Simulation summary

Li₇TaO₆ (R3) (-2.25% biaxial strain parallel to (112̄0), zero out-of-plane strain) was studied in r²SCAN, where its strain energy equals 7.619 meV per atom and its ⟨σ∥⟩ (tension positive) equals -6.227 GPa. InSnSb (P6₃mc) was studied in PBEsol, where its lowest zone-centre optic mode frequency (negative when imaginary) equals 49.85 1/cm. Within Tersoff (force field), Ge₃Si₁₁ (R3m) (+1.6% strain applied along the [11̄00] axis) (remark: without LO-TO splitting) is found to have a highest optical phonon frequency at Γ of 519 1/cm. W₄Pt (R3̄m) was studied in HSE06, where its theoretical band gap equals 0.00 eV. AlB₃N₄ (Cm) was studied in MS-B86bl, where its theoretical band gap equals 2.91 eV. Within r²SCAN, NiCu₃Al₄ (P4/mmm) is found to have an E_f of -0.33 eV atom⁻¹. PdNiP (P6̄2m) was studied in SCAN+rVV10, where its electronic density of states near the Fermi level (within about 0.2 eV) equals 0.581 states/eV per atom. Within r²SCAN, Be2ZnCdTe4 (Pm) is found to have an average volume per atom of 26.9 Å³ per atom. Within PET-MAD-S 1.6 (machine-learned potential), Nb₆WAl (Pm3̄) is found to have a lowest zone-centre optic mode frequency (negative when imaginary) of 107.5 1/cm. Ba2Ac2O4IBr (Amm2) was studied in HSE06 (remark: doubtful: it includes the strain energy of another functional's geometry), where its BaAcO₂I–BaAcO₂Br mixing energy (I4mm endmembers as reference) equals 2.290 meV per atom. Within HISS, Rb₂TlGaSe₆ (Cm) is found to have an average volume per atom of 30.4 Å³ per atom. Within LDA, BaMgS₂O₈ (R3̄) ((101̄0) biaxial strain, ε = +2.4%) is found to have a theoretical band gap of 5.80 eV. LiAg (Fd3̄m) was studied in HSE06 (remark: doubtful: it includes the strain energy of another functional's geometry), where its E_f equals -0.13 eV atom⁻¹. Within r2SCAN+SOC, Cd3ZnSTe3 (Amm2) is found to have an average volume per atom of 30.9 Å³ per atom. GaAl₂Sb₃ (P3m1) was studied in PET-OMAD-S (machine-learned potential), where its elastic stiffness coefficient c44 equals 24.23 GPa, its polycrystalline Poisson's ratio ν (Hill average) equals 0.257, its empirical Vickers hardness estimate equals 4.196 GPa, its longitudinal wave velocity of the polycrystalline aggregate equals 4.262 km/s, its transverse sound velocity vt of the polycrystalline aggregate equals 2.437 km/s and its Debye temperature from elastic constants equals 262.6 K. Within MACE-MPA-0 (machine-learned potential), Sn₃CGe₂ (I4̄m2) is found to have a Voigt–Reuss–Hill shear modulus of 28.50 GPa, a VRH Young's modulus of 75.39 GPa, an elastic stiffness coefficient c11 of 110.9 GPa, an elastic stiffness coefficient c12 of 39.72 GPa, an elastic stiffness coefficient c13 of 58.35 GPa and an elastic stiffness coefficient c33 of 104.2 GPa.